First-principles data

DFT (r2SCAN) run on an extra Ru atom in amorphous Ta3N5, charge 0, mean over cells (remark: a learned potential made the glass) finished: Ru Bader charge, transition-state configuration of migration = 0.35 e, saddle-point net spin moment for migration = 0.0 μB, nearest-neighbour distance of Ru at the migration saddle point = 1.98 Å, strain energy of the amorphous host at the migration saddle point = 2.06 eV
r2SCAN on r2SCAN+rVV10 geometries run on bare Si0.5Ge0.5(100) slab with surface dimers buckled in a p(2 × 2) pattern, Ru atom (bonded to H and 6 C, and to 2 Si and Ge of the surface) of intact adsorbed Ru(EtCp)2, adsorbed at a surface density of 0.82 × 10¹⁴ per cm² (remark: one random arrangement of the alloy; partly dissociated, with a bond stretched by over 18%) finished: Bader atomic charge q(Ru) in the electronic ground state = 0.17 e, Bader atomic charge q(Ru) in the core-hole final state, hole charge counted = -0.10 e, Bader electron gain ΔN of the adsorbate in response to core ionization (overestimates the transferred charge) = 0.71
r2SCAN on r2SCAN+rVV10 geometries run on O(2×2)/Ru(0001) surface with hcp-site O at 1/4 ML coverage, surface Ru atom (bonded to 9 Ru, and to C of the adsorbate; 1.2 Å below the adsorbate-free surface's top heavy atom) beside reacted Hf(MeCp)2Me(OMe) (split into C13H17HfO (on O) and CH3 (on Ru)), adsorbed at a surface density of 0.57 × 10¹⁴ per cm² (remark: other products may be lower) finished: Bader atomic charge q(Ru) in the electronic ground state = 0.13 e, Bader atomic charge q(Ru) in the core-hole final state, hole charge counted = -0.21 e
DFT (r2SCAN) run on Ru atom inserted into amorphous MgAl2O4, net charge -1, mean of per-cell minimum-energy sites (remark: a learned potential made the glass) finished: net Bader charge of Ru = -0.86 e, net spin magnetization = 1 μB